Q: What does r2SCAN give for the (N_O–Sr_Zr) defect complex in monoclinic ZrO2?
A: The metastable ε(+4/+3) − E_v is -0.31 eV, the metastable ε(+2/+1) − E_v is 1.26 eV, the metastable ε(-1/-2) − E_v is 1.91 eV and the metastable ε(-2/-3) − E_v is 1.69 eV.